Calculated properties

PET-MAD-S 1.6+D3(BJ) (machine-learned potential) gives B7 P3 Sb4 (space group R3m, No. 160) a volume per atom of 15 A^3/atom.
revPBE gives As1 Nb1 (space group I41md, No. 109) (remark: doubtful: it includes the strain energy of another functional's geometry) a ΔHf of -0.6 eV per atom.
GFN1-xTB (tight binding) predicts that SnSi5Ge6 (space group Cm) (+1.2% uniaxial strain along [100]) has a strain energy per atom of 1.171 meV/atom and a longitudinal stress in uniaxial tension (+) or compression (−) of 1.297 GPa.
PET-OMat-S+D3(BJ) (machine-learned potential) predicts that Hg1 S3 Se1 Zn3 (space group P3m1, No. 156) has a bulk modulus B of 66 GPa.
r2SCAN meta-GGA gives Cu1 Ta1 (space group Pm-3m, No. 221) (remark: doubtful: it includes the strain energy of another functional's geometry) a ΔHf of 0.2 eV per atom.
Stillinger-Weber (force field) predicts that Cd5 S1 Se2 Te2 (space group R3m, No. 160) has a volume per atom of 29 A^3/atom.
GFN1-xTB (tight binding) predicts that Mo2 S5 Se3 W2 (space group P3m1, No. 156) (-1.5% biaxial strain in the (0001) plane) (remark: doubtful: it relaxed to a cell whose proportions differ from the given one's by over 8%) has a strain energy per atom of 5.067 meV/atom and a mean in-plane normal stress in the tension-positive convention of -3.125 GPa.
PW91 predicts that Cd1 Mg3 Te6 Zn2 (space group Pm, No. 6) (remark: doubtful: it includes the strain energy of another functional's geometry) has a ΔHf of -0.7 eV per atom.